Calculated properties

Calculations on Mo2V2S7Se [P3m1] with optB88-vdW yield a magnetization M of 0.13 μ_B/atom.